diffusion of the Al self-interstitial along the coincidence interface of Al3Sc(111) with N-terminated wurtzite AlN(000-1), matched at 4:13 surface cells, rotated by 13.9°, AlN strained by 3.2% and 3.2% by DFT (PBEsol) (remark: the same calculation in r2SCAN missed its lab check; an idealized interface) -> segregation energy relative to the same defect in bulk Al<sub>3</sub>Sc (negative = favourable) -3.15 eV
diffusion of the pair of substitutional S and a vacancy on Al sites along the coincidence interface of Al3Sc(111) with Ti(0001), matched at 1:4 surface cells, rotated by 0°, Ti strained by -1.6% and -1.6% by DFT (r2SCAN) (remark: this method missed its lab check; an idealized interface) -> segregation energy relative to the same defect in bulk Al<sub>3</sub>Sc (negative = favourable) -0.95 eV
diffusion of the pair of substitutional P and a vacancy on Al sites along the Σ5 (210)[001] symmetric tilt grain boundary in L12 Al3Sc by RPBE (remark: not checked against measurements) -> segregation energy relative to the same defect in bulk Al<sub>3</sub>Sc (negative = favourable) -1.50 eV